Computed values

crystal; space group; case; theory; remark; result; lab value
PdNiSi2; Pmn21; neutral Si-on-Ni antisite, 32-atom cell; PBE; -; "average outward breathing displacement of the defect's nearest neighbours 0.072 Å; displacement d_max of the most displaced host atom 0.262 Å"; -
ordered SiS0.25Se1.75; C2, monoclinic; -; r2SCAN+D3(BJ); doubtful: it includes the strain energy of another functional's geometry; ΔEf -0.53 eV atom⁻¹; -
ordered Ga0.4In0.6As; Cm, monoclinic; -; r2SCAN; -; "cell length a 7.269 Å; cell parameter along the b axis 4.198 Å; lattice parameter c 17.34 Å"; -
CrSi2-type HfSn2(0001) surface; -; 5.1 Å thick film; PBE; -; surface energy per unit area 1.04 J m-2; -
InP3; R-3m, rhombohedral; point defect P_i×, 32-atom simulation cell, In-rich chemical potentials; PBE+D3(BJ); doubtful: it includes the strain energy of another functional's geometry; ΔEf 1.94 eV; -
ordered Al0.5In0.5Sb; P-4m2, tetragonal; -; LDA; -; mixing enthalpy with respect to F-43m AlSb and F-43m InSb 6.955 meV per atom; -
wurtzite GaN; -; point defect Zn_Ga, doped with 5.56% zinc; PBE; doubtful; "net spin magnetization integrated over the cell 0.315 μ_B; largest local magnetic moment (spin contribution) 0.034 μ_B"; -
GeSc2SeTe3; Imm2, orthorhombic; point defect V_Se×, supercell size: 35 atoms, reference: pure elements; PET-OMat-S (machine-learned potential); -; ΔEf 2.10 eV; -
Heusler AlMn2V(110) surface; -; 6.2 Å thick film; LDA; doubtful; "electronic DOS in a window of about ±0.2 eV centered on the Fermi energy 1.068 states/eV per atom; electron spin polarization in an energy window around EF -24.00 %; largest local magnetic moment (spin contribution) 2.496 μ_B"; -
SiTi(100) surface; Cmmm, orthorhombic; 5.4 Å thick film; PBEsol; doubtful; electronic DOS in a window of about ±0.2 eV centered on the Fermi energy 0.898 states/eV per atom; -
rock-salt CTa(110) surface; -; 15.7 Å thick film; PBEsol; -; electron work function 4.17 eV; CTa (Fm-3m): work function 3.93 eV (298 K)
MoPt2; Immm; (001) surface, 16.7 Å film; PBE; -; electronic DOS in a window of about ±0.2 eV centered on the Fermi energy 0.819 states/eV per atom; -
GeSb2Te4; R3m, rhombohedral; point defect Ge_Sb× (site 1 of 2), periodic cell with 28 atoms; rev-vdW-DF2; -; "average outward breathing displacement of the defect's nearest neighbours -0.063 Å; displacement d_max of the most displaced host atom 0.199 Å"; -
ordered ScGa0.5Al0.5O3; R3, rhombohedral; point defect V_Sc× (site 1 of 2), periodic cell with 40 atoms; r2SCAN+D3(BJ); -; "net spin magnetization integrated over the cell 3 μ_B; largest local magnetic moment (spin contribution) 0.602 μ_B"; -
CoNi3Si4(001) surface; P2_1/m, monoclinic; 7.7 Å thick film; PBE; -; "avg. NN distance rNN 2.285 Å; height difference between the highest and lowest nuclei in the film 6.720 Å; minimum nearest-neighbour distance 2.259 Å"; -
ordered Mg0.125Cd0.25Zn0.625O; P3m1, trigonal; point defect Zn_Cd× (site 2 of 2), periodic cell with 48 atoms; PBEsol; -; "average outward breathing displacement of the defect's nearest neighbours -0.189 Å; displacement d_max of the most displaced host atom 0.304 Å"; -
loellingite As2Fe(100) surface; -; 5.2 Å thick film; PBEsol; -; electron work function 5.00 eV; -
IrPd2NiGe2; P21/m; (010) surface, 7.5 Å film; rVV10; doubtful: it includes the strain energy of another functional's geometry; surface energy per unit area 1.59 J m-2; -
marcasite-type RuTe2(010) surface; -; 12.8 Å thick film; PBE; -; electron affinity 4.55 eV; -
CHf4N3; Cmmm, orthorhombic; point defect Zr_Hf (next to 2 C and 4 N), doped with 6.25% zirconium; r2SCAN; -; "cell length a 6.434 Å; cell parameter along the b axis 9.094 Å; lattice parameter c 3.217 Å; mean dopant-site bond length (CN = 6) 2.304 Å; relative change in mean atomic volume 0.343 %"; -
TaMoS4; -; Fe substituting for Mo in a sheet, 16.7% Fe; PBE; doubtful; electron work function 5.84 eV; -
Mg2SSe; P4/mmm; (110) surface, 13.3 Å film; r2SCAN+rVV10; doubtful: it includes the strain energy of another functional's geometry; surface energy per unit area 0.54 J m-2; -
O6SnSr2Ti(100) surface; I4/m, tetragonal; 8.5 Å thick film; PBE0; -; electron affinity 2.93 eV; -
Zn4TeSe3; P-43m; -; PBE; -; cell length a 5.851 Å; -